DFT results

When orthorhombic TlMnBr3 (space group No. 62) is calculated with r2SCAN+U+rVV10, the separation of the two highest valence bands in the VBM spin channel is 0.01 eV. We ran r2SCAN on trigonal Sr3MgOs2O9 (space group No. 164) and found that its net magnetic moment μ is 0.0 μB/atom. We ran r2SCAN on tetragonal ordered CaMg0.5Zn3.5 (space group No. 115) and found that its D(E_F) is 0.45 per eV per atom. We ran r2SCAN on tetragonal NdMn2Si2 (space group No. 139) and found that its free-carrier plasma energy without interband screening is 2.44 eV, its smallest principal value of unscreened ħω_p is 2.21 eV, its lowest plasmon excitation energy is 15.48 eV, its total solar absorptance of an opaque surface is 52 %, its T_vis of a 10 nm film is 21 % and its hyperbolic bandwidth is 0.00 eV. When cubic Fr3ZnF6 (space group No. 225) is calculated with r2SCAN, the Fermi-level DOS projected onto Zn 3d orbitals (per eV per Zn atom) is 0.87 and the Fermi-level DOS projected onto F 2p orbitals (per eV per F atom) is 0.43. When orthorhombic LaNbRh2Bi2 (space group No. 31) is calculated with r2SCAN, the energy separation between the two highest valence bands is 0.10 eV. When 99Ru Mössbauer spectroscopy of tetragonal TaRu2Pt (space group No. 123) is calculated with r2SCAN, the Ru isomer shift relative to Ru metal is -0.11 mm/s, the quadrupolar coupling constant at the Ru nucleus is -0.06 mm/s, the Ru-site V_zz is -0.80 ×10²¹ V/m² and the quadrupole asymmetry parameter for ruthenium is 0.90. We ran r2SCAN on tetragonal Co5Zn2GaB2 (space group No. 127) and found that its ħω_p is 3.55 eV, its RMS Fermi velocity is 3.48 ×10⁵ m/s, its figure of merit ρ_0λ is 14.6 ×10⁻¹⁶ Ω m², its min. plasma freq. is 2.73 eV, its Drude plasma energy (maximum over directions) is 4.80 eV and its ρλ product along the best axis is 8.04 ×10⁻¹⁶ Ω m². We ran HSE06 on KAuO (space group I4/mmm) and found that its theoretical VBM–CBM gap is 2.8 eV. We ran r2SCAN+rVV10 on rhombohedral KIn2AcI6 (space group No. 146) and found that its 5f-projected electron count per Ac site in the occupied bands is 0.4, its VBM-referenced center of mass of the occupied Ac 5f partial DOS is -1.93 eV, its 5p-projected electron count per I site in the occupied bands is 5.3 and its VBM-referenced center of mass of the occupied I 5p partial DOS is -2.13 eV. When Cs2TeS2 (space group Cmc21) is calculated with HSE06, the theoretical VBM–CBM gap is 2.1 eV. We ran r2SCAN on orthorhombic Zr2ZnP (space group No. 38) and found that its formation energy per atom is -0.9 eV per atom. When tetragonal Ag3Au4Al (space group No. 123) is calculated with r2SCAN (remark: metallic, and in good metals electrons carry most of the heat), the Pugh's ductility index (B/G) is 4.77, the longitudinal wave velocity is 3.43 km/s, the shear wave velocity is 1.39 km/s, the average sound speed v_avg is 1.58 km/s, the Debye temperature (Θ_D) is 182 K and the lower limit of lattice thermal conductivity is 0.52 W m-1 K-1. When monoclinic Y4CuIn (space group No. 15) is calculated with r2SCAN, the magnetic polarization J is 0.037 T and the spin polarization at the Fermi level is 26 %. When hexagonal MgRh6Si4 (space group No. 187) is calculated with r2SCAN, the real relative permittivity (n² − k²) at 633 nm is 3.3 and the absorptive part ε_2 of the complex permittivity for 633 nm light is 19. When NaCrTi2O6 (space group C2/c) is calculated with r2SCAN+U shifted to the HSE06 gap, the long-wavelength limit of the optical refractive index n_∞ is 2.01, the high-frequency dielectric constant ε_∞ is 4.02, the index of refraction at 589 nm is 2.06, the static electronic birefringence is 0.050, the refractive-index anisotropy at 589 nm is 0.056 and the V-number is 26.